Calculations on CsRb2Ir3Se6 in Cm (in the unit cell of CsRb2Ir3S6) with GGA-PBEsol yield a lowest optical phonon at the zone centre (negative if imaginary) of 69.61 cm⁻¹.

Calculations on LuCoH6 in R-3m ((0001) biaxial strain, ε_∥ = +2.25%, ε_⊥ = 0) with r²SCAN yield a lowest optical phonon at the zone centre (negative if imaginary) of 44.00 cm⁻¹, a mean electronic relative permittivity of 7.140, a long-wavelength refractive index (mean over directions) of 2.672 and a birefringence (extraordinary less ordinary index) of 0.136.

With HSE06+D3(BJ), we obtain for MoTaSe4 in P-6m2 a lowest optical phonon at the zone centre (negative if imaginary) of 29.25 cm⁻¹.

With GGA-PBEsol, we obtain for Sc4Cu4O4SSe3 in P4mm a lowest optical phonon at the zone centre (negative if imaginary) of 42.56 cm⁻¹, a mean electronic relative permittivity of 9.729, a mean lattice thermal conductivity at 300 K of 2.188 W/(m K), a lattice thermal conductivity across the c axis at 300 K of 2.941 W/(m K), a mean lattice thermal conductivity at 300 K with a single isotope of each element of 2.193 W/(m K) and a long-wavelength refractive index (mean over directions) of 3.119.

Calculations on Sc2SiTe in R-3m (+1% biaxial strain in the (10-10) plane) with r²SCAN yield a lowest optical phonon at the zone centre (negative if imaginary) of 127.8 cm⁻¹.

Calculations on CrB3 in R-3m with GGA-PBEsol yield a lowest optical phonon at the zone centre (negative if imaginary) of 284.7 cm⁻¹.

Calculations on CeNi2B2C (cerium nickel borocarbide) in I4/mmm with PET-OMat-S (machine-learned potential) yield a lowest optical phonon at the zone centre (negative if imaginary) of 129.1 cm⁻¹.

With GGA-PBEsol, we obtain for Zn2ZrO4 in Imma a lowest optical phonon at the zone centre (negative if imaginary) of 39.36 cm⁻¹.